Within PBE, B31 nickel monosilicide (remark: doubtful: it includes the strain energy of another functional's geometry) is found to have a ΔHf of -0.5 eV/atom. When NiSi (Pnma) is measured, the formation enthalpy is -89.6 kJ/mol (298 K). the mercury lead sulfide Hg3PbS4 (space group Pm-3m, #221) was studied in PBE (remark: doubtful: it includes the strain energy of another functional's geometry), where its mixing enthalpy with respect to Fm-3m PbS and Fm-3m HgS equals 10.22 meV per atom. The (100) surface of SiGeC2 (space group P-4m2) (11.0 Å film, hydrogen-capped) was studied in LDA, where its ionisation energy equals 4.8 eV. A two-dimensional crystal of lead(II) oxide (space group Pmn21, #31) (1L) was studied in vdW-DF2, where its ionisation energy equals 4.6 eV. ZnSiPAs (space group R3m, #160) was studied in PBEsol (remark: doubtful: it includes the strain energy of another functional's geometry), where its ΔHf equals 0.1 eV/atom. the vanadium niobium tantalum carbide V2NbTa2C5 (space group Immm, #71) was studied in SevenNet-l3i5 (machine-learned potential), where its frequency of the lowest Γ-point optical mode (negative values denote imaginary frequencies) equals 89.83 1/cm. The (100) surface plane of platinum palladium silicide PtPdSi (space group I-4m2, #119) (slab thickness = 8.2 Å) was studied in PBE, where its mean NN distance equals 2.435 Å, its slab thickness d between the centres of the outermost atoms equals 6.078 Å and its closest atom–atom distance equals 2.418 Å. Within r²SCAN, the CdZnSeTe (11-20) surface (space group R3m, #160) (slab thickness = 4.3 Å) is found to have an ionisation energy of 5.8 eV. The (100) surface of rutile GeO2 (space group P42/mnm) (11.2 Å film) was studied in SevenNet-l3i5 (machine-learned potential), where its surface energy equals 0.8 J/m2. The Ta_Ti defect in cubic strontium titanate (space group Pm-3m, #221) (substituted fraction x = 1/8) was studied in r2SCAN+D3(BJ)-ATM (remark: doubtful), where its substitution energy E_sub equals 0.7 eV. A neutral H interstitial in Ag4Br3Cl (space group Pm-3m) (32-atom cell, from the pure elements) was studied in PBE, where its E_form equals 1.4 eV. the magnesium zinc telluride Mg3ZnTe4 (space group P-43m, #215) was studied in PBE+D3, where its volume equals 33 A^3/atom. the calcium indium silicide CaIn2Si2 (space group P4mm, #99) was studied in PBEsol, where its near-Fermi-level density of states (DOS, window half-width ≈ 0.4 eV) equals 0.191 states/eV per atom. Within PBEsol, the magnesium cadmium zinc oxide Mg2CdZn3O6 (space group P3m1, #156) is found to have a Hill shear modulus of 72.36 GPa, a Young's modulus (Voigt–Reuss–Hill average) of 189.8 GPa, an elastic stiffness coefficient c11 of 274.2 GPa and an elastic stiffness coefficient c12 of 118.1 GPa. Within PBE+D3, SnGe2 (space group Imm2) is found to have a ΔHf of 0.0 eV/atom. Within rev-vdW-DF2, the P_Te defect (next to 6 Ge) in Sc2Ge2Te5 (space group P-3m1, #164) (substituted fraction x = 1/20) is found to have a unit-cell edge length a of 4.124 Å, an average nearest-neighbor distance at the 6-coordinate dopant site of 2.684 Å and a lattice volume change on a per-atom basis of -2.517 %.